Ti adatom on W(100)
functional: r2SCAN+rVV10
remark: the slab's magnetism may be an artefact
d_min(adatom–W) at the lowest-energy adsorption site: 2.62 angstrom
height above the topmost atom of the clean surface at the most stable adsorption site: 1.48 angstrom
Bader charge in the most favourable adsorption site: 0.72 e
abs(ms) of the adatom from Hirshfeld partitioning, lowest-energy adsorption site: 0.54 μ_B